Q: What does SevenNet-0 (machine-learned potential) give for LaCuAl (P-62m)?
A: The G_H is 16.94 GPa, the Young's modulus (Voigt–Reuss–Hill average) is 46.72 GPa, the elastic constant C11 is 79.67 GPa, the elastic constant C12 is 47.74 GPa, the elastic constant C13 is 59.27 GPa and the elastic constant C33 is 95.91 GPa.

Q: What does PBEsol give for MgGa2Se4 (Fd-3m)?
A: The G_H is 20.56 GPa, the Young's modulus (Voigt–Reuss–Hill average) is 55.64 GPa, the elastic constant C11 is 73.59 GPa, the elastic constant C12 is 57.99 GPa and the elastic constant C44 is 38.41 GPa.

Task: estimate the SevenNet-l3i5 (machine-learned potential) result for ordered In0.2Ga0.8Bi (I-4m2).
Answer: G_H 11.49 GPa, Young's modulus (Voigt–Reuss–Hill average) 31.10 GPa, elastic constant C11 53.93 GPa, elastic constant C12 23.18 GPa, elastic constant C13 29.75 GPa and elastic constant C33 46.04 GPa

Q: What does MACE-MPA-0+D3(BJ) (machine-learned potential) give for TaS2IBr (P-1)?
A: The G_H is 16.19 GPa, the Young's modulus (Voigt–Reuss–Hill average) is 42.00 GPa and the ν (Hill average) is 0.297.

Q: What does PET-OMAD-S (machine-learned potential) give for TaV2N3 (R32)?
A: The G_H is 222.9 GPa, the Young's modulus (Voigt–Reuss–Hill average) is 539.7 GPa, the elastic constant C11 is 571.5 GPa, the elastic constant C12 is 156.8 GPa, the elastic constant C13 is 146.6 GPa and the elastic constant C33 is 773.8 GPa.

Q: What does MACE-MPA-0 (machine-learned potential) give for In4HfO8 (C2/m)?
A: The G_H is 44.67 GPa, the Young's modulus (Voigt–Reuss–Hill average) is 119.0 GPa, the ν (Hill average) is 0.332, the longitudinal acoustic velocity (polycrystalline average) is 5.251 km/s, the speed of sound (shear waves, polycrystal) is 2.631 km/s and the elastic Debye temperature θ_D is 355.0 K.

Task: estimate the PET-OMat-S (machine-learned potential) result for NiCo2Pd (P4mm).
Answer: G_H 85.11 GPa, Young's modulus (Voigt–Reuss–Hill average) 220.1 GPa, elastic constant C11 321.0 GPa, elastic constant C12 77.41 GPa, elastic constant C13 140.4 GPa and elastic constant C33 238.8 GPa

Task: estimate the PBEsol result for CaPdO3 (P6322).
Answer: G_H 46.36 GPa, Young's modulus (Voigt–Reuss–Hill average) 121.4 GPa, elastic constant C11 136.3 GPa, elastic constant C12 74.74 GPa and elastic constant C13 70.14 GPa